| Formula | System | Functional | Remark | ε(+1/0) − E$_{VBM}$ of bixbyite In$_2$O$_3$ [eV] |
|---|---|---|---|---|
| Zn_In-H complex near the amorphous Al$_2$O$_3$/bixbyite In$_2$O$_3$(001) interface | 3.9 Å past interface 1 into the bixbyite In$_2$O$_3$ | HISS | one site in one model; a metastable level in HSE06; its depth differs with its charge; the same calculation in HSE06 missed its lab check | 0.64 |